DFT results

## Ta11Pt4 [P42/mnm]
r2SCAN results
mass per unit volume: 17.90 g/cm^3
energy above the convex hull of competing phases: 1 meV/atom
atomisation energy per atom: 7.77 eV per atom
total DOS at the Fermi energy: 0.72 per eV per atom

## Li<sub>3</sub>CuMg<sub>8</sub>In<sub>4</sub>S<sub>16</sub> [Cm, no. 8]
r2SCAN results
mass per unit volume: 2.88 g/cm^3
energy above the convex hull of competing phases: 18 meV/atom
atomisation energy per atom: 3.80 eV per atom

## CdCu$_2$GeSeS$_3$ [Cm]
HSE06 results
volume: 21 Å³/atom

## Y<sub>2</sub>Pd<sub>5</sub>Au<sub>5</sub> [C2/m, no. 12]
r2SCAN results
mass per unit volume: 13.32 g/cm^3
energy above the convex hull of competing phases: 30 meV/atom
atomisation energy per atom: 4.43 eV per atom
total DOS at the Fermi energy: 0.28 per eV per atom

## Ba<sub>2</sub>BiInSe<sub>5</sub> [Cmc2<sub>1</sub>, no. 36]
r²SCAN+rVV10 results
heat of formation: -1.5 eV per atom

## TiNiAs [Pnma]
r2SCAN results
lowest antisite pair formation energy: 1.81 eV

## MgIr2 [P63/mmc], (11-23) surface
r2SCAN results
surface energy σ: 2.1 J/m^2

## Co<sub>7</sub>Pt<sub>3</sub> [C2/m, no. 12], (11-2) facet
r²SCAN+rVV10 results
work function Φ: 5.2 eV

## V3CSe [Cmcm]
r2SCAN results
heat of formation: -0.5 eV per atom

## V<sub>6</sub>SiC<sub>3</sub> [P2<sub>1</sub>/m, no. 11], (10-3) facet
r2SCAN results
work function Φ: 3.9 eV

## HfZr<sub>5</sub>Si<sub>4</sub> [P4/m, no. 83], (121) facet
r2SCAN results
surface energy σ: 2.0 J/m^2

## Sr<sub>3</sub>B<sub>2</sub>S<sub>6</sub> [C2/c, no. 15]
r²SCAN, without spin-orbit coupling, over all directions results
electron effective mass: 1.83 m_0

## scandium(III) telluride [Fddd, no. 70]
r2SCAN results
bulk elastic modulus: 39 GPa

## BiSnO<sub>2</sub>Cl [Cmcm, no. 63]
r²SCAN+rVV10 results
remark: with spin-orbit coupling
energy above the convex hull of competing phases: 111 meV/atom

## Nb<sub>3</sub>B<sub>4</sub> [Immm, no. 71]
r2SCAN results
heat of formation: -0.8 eV per atom

## TcNi<sub>2</sub> [Immm, no. 71], (015) facet, without spin polarization
r2SCAN results
work function Φ: 5.2 eV

## La<sub>3</sub>AlO<sub>6</sub> [R-3, no. 148]
r2SCAN results
bulk elastic modulus: 133 GPa

## LuNbSi [P4/nmm, no. 129], (001) facet
r2SCAN results
work function Φ: 2.6 eV

## manganese nitrate [Pa-3, no. 205]
HSE06 results
calculated band gap E<sub>g</sub>: 4.3 eV

## AgZn<sub>2</sub>InPo<sub>4</sub> [I-42m, no. 121]
r²SCAN+rVV10 results
elongation of the equilibrium morphology: 1
Wulff shape flatness: 1.05
area fraction of the dominant facet family in the Wulff shape: 56 %
mean specific surface energy of the Wulff polyhedron: 0.35 J/m^2
formation energy E<sub>f</sub> of 5 nm NPs: -0.099 eV per atom
ECS sphericity: 0.92

## spinel sodium molybdate
r2SCAN results
self-trapped hole (STH) level above E<sub>v</sub>: 1.62 eV
self-trapping energy of the hole polaron: 0.64 eV
depth of the self-trapped hole level on O: 1.62 eV

## Sn<sub>6</sub>GeO<sub>8</sub> [F-43m, no. 216]
HSE06 with spin-orbit coupling where it matters, at 300 K results
n-type DOS effective mass m<sub>d</sub>* at the HSE06 level: 1.21 m_0

## K4Zn3F10 [I4/mmm]
r²SCAN+rVV10 results
heat of formation: -2.9 eV per atom

## ThCo<sub>2</sub>Ni<sub>3</sub> [Cmmm, no. 65], (010) facet
RPBE results
RPBE molecular adsorption energy of N<sub>2</sub>: -0.92 eV